Calculated properties

## fluorinated (0001) surface of α-Al2O3 with a bridging F density of 15.3 nm⁻², surface Al atom (bonded to 2 F and 3 O, and to N of the adsorbate; 0.8 Å below the adsorbate-free surface's top heavy atom; one of 2 alike) beside reacted NH (turned into FHN (with F from the slab, on Al)), coverage 0.73 per nm²
HSE06 ΔSCF on r2SCAN+rVV10 geometries results
remark: its lab check passed, but had no case like this; its calibration, in a metal, may not carry over; other products may be lower
Al 2p3/2 core-electron binding energy (CEBE) from the adsorbate-free substrate's vacuum level on a scale anchored to one measured line: 81.22 eV